Computed values

| Compound | Symmetry | Case | Theory | r_min(Ru–Se), charge state q = +2 [Å] | r_min(Ru–Zn), charge state q = +1 [Å] | r_min(Ru–Zn), charge state q = 0 [Å] |
|---|---|---|---|---|---|---|
| MgZn7Se8 | F-43m | interstitial Ru, an ordered alloy | HSE06 | 2.66 | 2.64 | 2.57 |